Relaxed structures from a DFT study of the reaction SiHCl3* → SiHCl2* + Cl* on Si-terminated NbSi2(10-12) precovered with 3.9 CH3O per nm²

They can include metastable forms and reference structures, such as a clean host or a free molecule. Learned potentials proposed many of the starting structures, and made any amorphous part.

A slab (C6H18Nb27O6Si60), relaxed in rev-vdW-DF2 with the first 45 atoms held:
117
Lattice="14.3393 0 0 -4.658 10.7008 0 0 0 25" pbc="T T F"
Si 10.837 1.617 6
Si 6.56 2.243 6.037
Si -0.275 5.184 6
Si 9.787 5.81 6.037
Si 2.952 8.751 6
Si -1.325 9.377 6.037
Si 13.782 0.504 6.487
Si 2.67 4.071 6.487
Si 5.897 7.638 6.487
Nb 8.364 0.541 6.881
Si 4.105 1.081 6.863
Nb 11.592 4.108 6.881
Si 7.332 4.648 6.863
Nb 0.479 7.674 6.881
Si 10.559 8.215 6.863
Nb 0.284 2.986 7.313
Nb 3.511 6.553 7.313
Nb 6.738 10.12 7.313
Nb 1.702 0.082 7.744
Nb 4.929 3.648 7.744
Nb 8.156 7.215 7.744
Si 9.119 3.031 7.763
Si -1.993 6.598 7.763
Si 1.234 10.165 7.763
Si 12.238 1.901 8.138
Si 1.126 5.468 8.138
Si 4.353 9.035 8.138
Si 6.803 2.023 8.588
Si 2.526 2.649 8.626
Si 10.03 5.59 8.588
Si 5.753 6.216 8.626
Si -1.082 9.157 8.588
Si 8.981 9.783 8.626
Si 9.748 0.911 9.076
Si -1.364 4.478 9.076
Si 1.863 8.045 9.076
Nb 4.331 0.947 9.47
Si 0.071 1.487 9.451
Nb 7.558 4.514 9.47
Si 3.298 5.054 9.451
Nb 10.785 8.081 9.47
Si 6.525 8.621 9.451
Nb 10.589 3.393 9.901
Nb -0.523 6.96 9.901
Nb 2.704 10.526 9.901
Nb 12.001 0.497 10.312
Si 5.094 3.438 10.326
Nb 0.894 4.071 10.31
Si 8.323 7.007 10.305
Nb 4.121 7.63 10.3
Si -2.805 10.562 10.31
Si 8.22 2.288 10.709
Si 11.454 5.86 10.709
Si 0.329 9.436 10.69
Si 1.723 6.631 11.149
Si 2.712 2.433 11.241
Si 12.837 3.071 11.166
Si 5.93 5.995 11.245
Si 9.198 9.589 11.226
Si 4.948 10.199 11.163
Si 5.7 1.336 11.742
Si 8.942 4.893 11.726
Si -2.172 8.495 11.712
Nb 0.308 1.382 12.025
Nb 3.502 4.962 12.021
Nb 6.758 8.527 12.025
Si 2.557 8.988 12.146
Si 10.471 1.861 12.153
Si -0.688 5.434 12.195
Nb 3.334 0.225 12.409
Nb 6.579 3.79 12.432
Nb 9.807 7.375 12.385
Nb 0.084 7.951 12.819
Nb 7.957 0.824 12.881
Si 1.137 3.848 12.922
Nb 11.19 4.411 12.881
Si 4.336 7.349 12.932
Si 12.307 0.203 12.957
Si 7.478 6.334 13.13
Si 4.211 2.779 13.173
Si -3.76 9.792 13.236
Si 8.888 3.122 13.492
Si -2.281 6.782 13.536
Si 0.985 10.236 13.487
Si 12.854 2.569 13.554
Si 4.953 9.69 13.555
Si 1.848 6.253 13.746
O 3.616 1.558 14.268
O 6.906 5.197 14.302
O 6.56 0.408 14.674
O 9.799 4.016 14.665
O -1.256 7.586 14.671
H 1.896 2.085 15.329
H 5.247 5.954 15.322
O 2.035 6.128 15.416
C 2.881 1.621 15.496
H 3.333 4.493 15.538
C 6.218 5.475 15.527
H 2.742 0.589 15.849
H 2.665 9.567 15.877
H 10.635 2.612 15.976
C 10.113 3.582 15.996
H 6.055 4.518 16.045
H -0.62 6.107 16.012
C -0.981 7.148 16.008
C 2.241 10.58 15.967
C 2.596 5.05 16.143
H 6.836 6.14 16.15
H 3.456 2.198 16.237
H 7.645 0.549 16.416
H 10.77 4.34 16.446
H -0.194 7.796 16.417
H 1.803 4.348 16.458
H 9.183 3.497 16.579
H -1.9 7.235 16.61
H 1.334 10.55 16.592
H 3.096 5.448 17.041
